Computed values

Crystal  Space group  Method  Reflectance (450 nm) [%]  Reflectance (550 nm) [%]  Reflectance (633 nm) [%]  Reflectance (650 nm) [%]
monoclinic Ba₂Au₂Sn  C2/c, #15  r2SCAN  45  51  55  55
orthorhombic Y₂Ag₃In  Fmmm, #69  r2SCAN  42  56  62  62